Computed values

We ran r2SCAN on Ti$_6$InSb [Pm-3] and found that its ΔH$_f$ is -0.3 eV per atom.

When BaMgO$_2$ [P3$_1$21] is calculated with r2SCAN, the ΔH$_f$ is -2.8 eV per atom.

When CuScSeS [C2/m] is calculated with r2SCAN, the ΔH$_f$ is -1.4 eV per atom.

When Li$_2$CaZn$_4$ [I4/mmm] is calculated with r2SCAN, the ΔH$_f$ is -0.2 eV per atom.

We ran r2SCAN on FeCo$_2$Sn$_3$ [Pmma] and found that its ΔH$_f$ is 0.1 eV per atom.

When BaTiOF4 [Pbcm, no. 57] is calculated with r2SCAN, the ΔH$_f$ is -3.9 eV per atom.

When cobalt [Fm-3m] is calculated with r2SCAN, the ΔH$_f$ is 0.0 eV per atom. When it is measured, the formation enthalpy is 0.11 kcal/mol (β, fcc, 298 K, relative to hexagonal α-Co).

When Cd$_2$Ge$_2$As$_3$N [C2] is calculated with r2SCAN, the ΔH$_f$ is 0.0 eV per atom.

When KBaHg$_6$ [P-6m2] is calculated with r2SCAN, the ΔH$_f$ is -0.4 eV per atom.

When chalcopyrite zinc germanium phosphide [I-42d] is calculated with r2SCAN, the ΔH$_f$ is -0.3 eV per atom. As measured, ZnGeP2 (I-42d) has a formation enthalpy of -96.7 kJ/mol.

We ran r2SCAN on Zr$_3$Pd$_4$Bi$_4$ [I-42m] and found that its ΔH$_f$ is -0.6 eV per atom.

When magnesium cyanamide [R-3m] is calculated with r2SCAN, the ΔH$_f$ is -0.8 eV per atom. Experiment gives it a formation enthalpy of -60.3 kcal/mol (298 K).

We ran r2SCAN on Y2Cr2C3 [C2/m] and found that its ΔH$_f$ is -0.3 eV per atom.

When Ni4GaGe [Pmc21] is calculated with r²SCAN+rVV10, the ΔH$_f$ is -0.3 eV per atom.

When Ho$_5$Ni$_2$Sb [I4/mcm] is calculated with r2SCAN, the ΔH$_f$ is -0.6 eV per atom.

We ran r2SCAN on ZnSc3N2 [P63/mmc] and found that its ΔH$_f$ is -1.5 eV per atom.